DFT results

| compound | space group | method | mean electronic relative permittivity | long-wavelength refractive index (mean over directions) |
|---|---|---|---|---|
| orthorhombic MgSiN2 | Pna21 | PBEsol | 4.418 | 2.102 |